Simulation summary

orthorhombic Ge₉Si₅ [Imm2] by hybrid DFT (HSE06) -> calculated widest DOS gap near the Fermi level E_F 0.963 eV, calculated energy gap between occupied and unoccupied states 0.963 eV
monoclinic Al₃As₂P [C2] by DFT (PBEsol) -> E_form -0.48 eV/atom